DFT results

Q: What does DFT (r2SCAN) give for Ta4TiLa4Tl6O21 in P4/m, no. 83?
A: The mean atomic volume is 18.8 Å^3/atom.